Simulation summary

compound, system, theory, remark, "log10(θ) at adsorption-desorption equilibrium for the intact molecule, 250 °C, reactions ignored"
a-HfO2 (6.7 OH/nm²), "tetrakis(ethylmethylamido)hafnium adsorbed, 10 Pa gas pressure, 1.19 nm² cell", transition-state theory on r2SCAN+rVV10, not checked against measurements; crowded by its periodic images; includes a rearrangement of the surface; one patch of a glass that a learned potential made, -0.1